When a MoPd3(100) slab (I4/mmm) (7.7 Å thick) is calculated with PBEsol, the average DOS within approximately ±0.2 eV of the Fermi level is 1.032 states/eV per atom.
We ran PBEsol on the neutral Pd vacancy (Vac_Pd) (site 3 of 4) in V2Pd9Bi (P4/mmm) (24-atom supercell, referenced to the pure elements) and found that its defect formation energy is 2.04 eV.
When BaVO3 (R-3m) is calculated with PBEsol (remark: doubtful), the V/N is 11.9 Å^3/atom.
We ran PET-MAD-S 1.6 (machine-learned potential) on a W3B2(101) slab (P4/mbm) (8.4 Å thick) and found that its surface energy σ is 3.48 J/m^2.
When Ga4Al4Te3SeS4 (P3m1) is calculated with rev-vdW-DF2 (remark: doubtful), the electron effective mass m* is 0.19 m_e.
We ran HSE06 on Nb5Cr4Fe (P4/mmm) and found that its average DOS within approximately ±0.2 eV of the Fermi level is 0.746 states/eV per atom, its near-EF spin polarization is -42.29 % and its largest atomic spin magnetic moment is 2.403 Bohr magnetons.
When Dy3PdIn5 (P-62m) is calculated with MACE-MPA-0 (machine-learned potential), the compression modulus is 61 GPa.
When the (11-20) surface of Ga4AlPSb4 (R3m) (8.5 Å film) is calculated with HSE06, the calculated minimum direct energy gap is 1.567 eV.
When CsCl-type TiCo is calculated with PBEsol+DMFT, the largest paramagnetic-state d-shell local moment at long times is 0.492 Bohr magnetons and the largest instantaneous d-shell magnetic moment is 1.627 Bohr magnetons.
We ran LDA on a Sc5ZrRh4(110) slab (P4/mmm) (6.8 Å thick) (remark: doubtful: it includes the strain energy of another functional's geometry) and found that its surface energy σ is 1.88 J/m^2.
When a SrNbO3(11-20) slab (R-3c) (8.5 Å thick) is calculated with r2SCAN, the average DOS within approximately ±0.2 eV of the Fermi level is 0.385 states/eV per atom.
When TiIrRh (P2/c) is calculated with r2SCAN, the ΔHf is -0.77 eV per atom.
We ran PBEsol on β-Nb2C (P-31m) and found that its V/N is 13.7 Å^3/atom.
We ran HSE06 on an InBiS2(010) slab (C2/m) (5.6 Å thick) (remark: doubtful: it includes the strain energy of another functional's geometry) and found that its surface energy σ is 0.29 J/m^2.
We ran r2SCAN on a CaY4Rh5(110) slab (P4/mmm) (9.6 Å thick) and found that its average DOS within approximately ±0.2 eV of the Fermi level is 0.570 states/eV per atom.
We ran MACE-MPA-0 (machine-learned potential) on V3Mo2Ru (P4/mmm) and found that its polycrystalline shear modulus in the Voigt-Reuss-Hill approximation is 90.89 GPa, its Young's modulus E in the Hill approximation is 245.7 GPa, its elastic stiffness c11 is 450.1 GPa, its elastic stiffness c12 is 194.5 GPa, its elastic stiffness c13 is 180.8 GPa and its elastic stiffness c33 is 469.6 GPa.
When a TiW3N4(100) slab (Imm2) (4.3 Å thick) is calculated with r2SCAN+D3(BJ), the surface energy σ is 3.26 J/m^2.
We ran MS-B86bl on Se-site Te (Te_Se) in Zr2Se (P63/mmc) (1 of 8 replaced) and found that its average DOS within approximately ±0.4 eV of the Fermi level is 0.571 states/eV per atom.
We ran r2SCAN on a Co3CuAl2(11-20) slab (P3m1) (7.8 Å thick) (remark: doubtful) and found that its work function is 4.37 eV.
We ran PBEsol on neutral antisite Zr on the Hf sublattice (Zr_Hf) in HfZrGe2 (R-3m) (28-atom supercell, referenced to the pure elements) and found that its defect formation energy is -0.33 eV.
We ran HSE06 on a (100)-oriented film of MgAgCu2 (~10 Å thick ({110} of the parent tetragonal lattice), outermost Ag replaced by Pd) and found that its calculated bandgap is 0.00 eV.
We ran HSE06 on a Pd8AuIn2(010) slab (Immm) (10.6 Å thick) and found that its calculated bandgap is 0.00 eV.
We ran PBEsol on In2Ga2S3Se3 (C2) (remark: without LO-TO splitting) and found that its maximum zone-center phonon frequency (no LO-TO splitting) is 317 cm⁻¹.
We ran HSE06 on a Cd3S2Te(11-20) slab (P3m1) (6.4 Å thick) and found that its average nearest-neighbour interatomic distance is 2.541 Å, its geometric slab thickness excluding atomic radii is 5.129 Å and its shortest interatomic distance is 2.464 Å.
When Sr2Cu4GeAs3 (C222) is calculated with WC, the average DOS within approximately ±0.4 eV of the Fermi level is 0.311 states/eV per atom.
We ran PBEsol on a neutral H interstitial in InCdGaF6 (P312) (27-atom cell) and found that its calculated max. energy gap near EF is 2.366 eV and its calculated HOMO-LUMO gap is 0.000 eV.
We ran r2SCAN on a TiWN2(11-20) slab (P3m1) (6.1 Å thick) and found that its work function is 3.60 eV.
We ran r2SCAN on a NaSO2(001) slab (P2/c) (14.4 Å thick) (remark: doubtful: it includes the strain energy of another functional's geometry) and found that its surface energy σ is 0.52 J/m^2.
We ran TASK on Mn-site Cu (Cu_Mn) in a sheet of HMnCl3 (1 of 6 replaced) (remark: not the ground state) and found that its net spin magnetisation per cell is 26 Bohr magnetons and its largest atomic spin magnetic moment is 4.632 Bohr magnetons.
We ran SevenNet-l3i5 (machine-learned potential) on YFe2O6 (P-31m) and found that its polycrystalline shear modulus in the Voigt-Reuss-Hill approximation is 50.28 GPa, its Young's modulus E in the Hill approximation is 119.9 GPa, its elastic stiffness c11 is 135.4 GPa, its elastic stiffness c12 is 23.38 GPa, its elastic stiffness c13 is 35.52 GPa and its elastic stiffness c33 is 125.2 GPa.
We ran HSE06 on Co-site Au (Au_Co) in Nb3Mo3CoAl (R3) (1 of 4 replaced) (remark: doubtful: it includes the strain energy of another functional's geometry) and found that its energy of substitution is -0.08 eV.
We ran r2SCAN on neutral antisite Ga on the Al sublattice (Ga_Al) (site 1 of 2) in In3GaAl2As6 (Cm) (36 atoms per supercell) and found that its mean outward relaxation of the nearest neighbours around the defect is 0.003 Å and its displacement d_max of the most displaced host atom is 0.006 Å.